First-principles data

| compound | case | theory | remark | result |
|---|---|---|---|---|
| gaseous (CH3)2CS | - | ωB97M-V//ωB97X-D3(BJ) | not checked against measurements | EA (adiabatic) 0.23 eV |
| gaseous HfCp2(NH2)2 | name: diamidobis(cyclopentadienyl)hafnium | ωB97M-V//ωB97X-D3(BJ) | not checked against measurements; more diffuse functions might bind the anion more; the ion is at best metastable | EA (adiabatic) -0.69 eV; vertical detachment energy of the anion 0.09 eV |
| gaseous Ir(SMe2) | name: (dimethyl sulfide)iridium | ωB97M-V//ωB97X-D3(BJ) | not checked against measurements; a ground state's spin is unsure | EA (adiabatic) 0.29 eV |
| gaseous Zr(CH2SiMe3)Cl2 | name: dichloro(trimethylsilylmethyl)zirconium | ωB97M-V//ωB97X-D3(BJ) | not checked against measurements; a ground state's spin is unsure | EA (adiabatic) 1.20 eV |